Within r²SCAN+rVV10, hydroxylated wurtzite ZnO(0001) (5.6 bridging OH/nm²) following adsorption of 5.5 HF/nm² (1.08 nm² supercell) (remark: a rebuilt layer, which a real surface needn't reach; the polar slab has an unscreened field) is found to have a pre-modification mean Bader charge of surface Zn that becomes bonded to 1 added F of 1.30 e, a mean Bader charge of surface Zn bonded to 1 added F, after modification of 1.33 e, an avg. Zn-O back bond length, surface before modification, intact bonds, surface Zn with 1 added F of 1.972 Å and an average length of the unbroken Zn–O back bonds after surface modification, for surface Zn atoms with 1 added F attached of 1.971 Å.

initially clean Ni(100) after adsorption of 8.3 S atoms per nm² (0.96 nm² supercell) was studied in r²SCAN+rVV10, where its pre-modification mean Bader charge of surface Ni that becomes bonded to 2 added S equals -0.01 e, its mean Bader charge of surface Ni bonded to 2 added S, after modification equals 0.23 e, its starting mean length of the surviving Ni–Ni back bonds at surface Ni to which 2 added S will be bonded equals 2.428 Å and its average length of the unbroken Ni–Ni back bonds after surface modification, for surface Ni atoms with 2 added S attached equals 2.465 Å.

Within r²SCAN+rVV10, OH-terminated a-SiO₂ (rearranged) after substitution of F for 4.1 OH per nm² (1.45 nm² supercell) (remark: a rebuilt layer, which a real surface needn't reach; one patch of a glass that a learned potential made) is found to have a pre-modification mean Bader charge of surface Si that becomes bonded to 1 added F of 3.35 e, a mean Bader charge of surface Si bonded to 1 added F, after modification of 3.37 e, an avg. Si-O back bond length, surface before modification, intact bonds, surface Si with 1 added F of 1.627 Å and an average length of the unbroken Si–O back bonds after surface modification, for surface Si atoms with 1 added F attached of 1.615 Å.

Within r²SCAN+rVV10, the clean InP(110) surface after uptake of 4.1 H atoms/nm² (1.47 nm² supercell) is found to have a pre-modification mean Bader charge of surface In that becomes bonded to 1 added H of 0.87 e, a mean Bader charge of surface In bonded to 1 added H, after modification of 1.01 e, an avg. In-P back bond length, surface before modification, intact bonds, surface In with 1 added H of 2.512 Å and an average length of the unbroken In–P back bonds after surface modification, for surface In atoms with 1 added H attached of 2.568 Å.

Within r²SCAN+rVV10, O-precovered Mo(110) (θ_O = 0.5 ML, 2×1, threefold hollows) after F adsorption to a coverage of 10.7 nm⁻² (1.12 nm² supercell) (remark: a rebuilt layer, which a real surface needn't reach) is found to have a pre-modification mean Bader charge of surface Mo that becomes bonded to 1 added F of 0.55 e, a mean Bader charge of surface Mo bonded to 1 added F, after modification of 0.87 e, a mean length of the intact back bonds to Mo, O before the modification (surface Mo bonded to 1 F of the added atoms) of 2.563 Å and a mean length of the intact back bonds to Mo, O after the modification (surface Mo bonded to 1 F of the added atoms) of 2.565 Å.

Ge(111) with top-site H termination (one H per top Ge atom) and 2.4 I per nm² substituted for H (1.25 nm² supercell) was studied in r²SCAN+rVV10, where its pre-modification mean Bader charge of surface Ge that becomes bonded to 1 added I equals 0.31 e, its mean Bader charge of surface Ge bonded to 1 added I, after modification equals 0.24 e, its starting mean length of the surviving Ge–Ge back bonds at surface Ge to which 1 added I will be bonded equals 2.438 Å and its average length of the unbroken Ge–Ge back bonds after surface modification, for surface Ge atoms with 1 added I attached equals 2.442 Å.

the aminated m-HfO₂(001) surface with 3.8 bridging NH₂ and 3.8 bridging OH groups per nm², following uptake of 1.9 HCl molecules per nm² (1.05 nm² supercell) was studied in r²SCAN+rVV10 (remark: a rebuilt layer, which a real surface needn't reach; the starting surface has a lower form), where its pre-modification mean Bader charge of surface N that becomes bonded to 1 added H equals -1.33 e, its mean Bader charge of surface N bonded to 1 added H, after modification equals -1.19 e, its avg. N-Hf back bond length, surface before modification, intact bonds, surface N with 1 added H equals 2.200 Å and its average length of the unbroken N–Hf back bonds after surface modification, for surface N atoms with 1 added H attached equals 2.341 Å.

fluorine-modified In₂O₃(111) (bixbyite, bare starting surface, 1.7 substitutions/nm², each replacing one O with 2 F) (1.78 nm² supercell) was studied in r²SCAN+rVV10, where its pre-modification mean Bader charge of surface In that becomes bonded to 1 added F equals 1.92 e, its mean Bader charge of surface In bonded to 1 added F, after modification equals 1.97 e, its avg. In-O back bond length, surface before modification, intact bonds, surface In with 1 added F equals 2.196 Å and its average length of the unbroken In–O back bonds after surface modification, for surface In atoms with 1 added F attached equals 2.190 Å.

surface-fluorinated beta-Ga₂O₃(010) with a rearranged structure and terminal and bridging F, after adsorption of 1.5 × 10¹⁴ HF molecules/cm² (1.37 nm² supercell) was studied in r²SCAN+rVV10 (remark: a rebuilt layer, which a real surface needn't reach), where its pre-modification mean Bader charge of surface O that becomes bonded to 1 added H equals -1.32 e, its mean Bader charge of surface O bonded to 1 added H, after modification equals -1.31 e, its avg. O-Ga back bond length, surface before modification, intact bonds, surface O with 1 added H equals 1.873 Å and its average length of the unbroken O–Ga back bonds after surface modification, for surface O atoms with 1 added H attached equals 1.875 Å.

initially clean Cu(100) after adsorption of 15.8 N atoms per nm² (1.01 nm² supercell) was studied in r²SCAN+rVV10 (remark: a rebuilt layer, which a real surface needn't reach), where its average Bader atomic charge before the modification, for lifted surface Cu bonded to 2 of the added N equals -0.02 e, its mean Bader charge of lifted surface Cu bonded to 2 N from the added atoms, after modification equals 0.57 e, its avg. d(Cu–Cu) of intact backbonds before modification (lifted surface Cu bound to 2 added N) equals 2.505 Å and its post-modification mean bond distance of intact back bonds to Cu for lifted surface Cu coordinated by 2 added N equals 2.644 Å.

initially clean monoclinic ZrO₂(1̄11) with 10.5 HF per nm² adsorbed (1.33 nm² supercell) was studied in r²SCAN+rVV10 (remark: a rebuilt layer, which a real surface needn't reach), where its average Bader atomic charge before the modification, for lifted surface O bonded to 2 of the added H equals -1.29 e, its mean Bader charge of lifted surface O bonded to 2 H from the added atoms, after modification equals -1.22 e, its mean intact O–Zr back-bond length prior to modification for a raised surface O atom that binds 2 added H equals 2.129 Å and its mean d(O–Zr) of intact back bonds after modification (lifted surface O bearing 2 added H) equals 2.288 Å.

rearranged NH₂/NH-terminated amorphous Si₃N₄ after adsorption of 0.9 HF/nm² (1.16 nm² supercell) was studied in r²SCAN+rVV10 (remark: a rebuilt layer, which a real surface needn't reach; one patch of a glass that a learned potential made), where its pre-modification mean Bader charge of surface N that becomes bonded to 1 added H equals -2.40 e, its mean Bader charge of surface N bonded to 1 added H, after modification equals -2.05 e, its avg. N-Si back bond length, surface before modification, intact bonds, surface N with 1 added H equals 1.712 Å and its average length of the unbroken N–Si back bonds after surface modification, for surface N atoms with 1 added H attached equals 1.693 Å.